{"formula": "amorphous InGaZnO4 quenched at 270 K/ps", "case": "O atom (bonded to 1 In, 1 Ga and 1 Zn; 2.97 Å from the defect) at interstitial H (charge +1; as a hydroxyl; nearest metals Zn at 2.5 Å, Ga at 2.6 Å, In at 2.6 Å, Zn at 2.9 Å and In at 3.1 Å)", "xc": "HSE06 on r2SCAN geometries", "remark": "such values missed their lab check; a learned potential made the glass", "¹⁷O QCC (C_Q) [MHz]": -3.93}